{"compound": "(0001) Ni2Li3 surface", "space_group": "R-3m, No. 166", "method": "PET-MAD", "adsorption energy of whole N2 by a learned potential, which relaxed the structures [eV]": -0.71}
{"compound": "(112) Be2Ni5Ta surface", "space_group": "P4/mmm, No. 123", "method": "PET-MAD", "adsorption energy of whole N2 by a learned potential, which relaxed the structures [eV]": -0.43}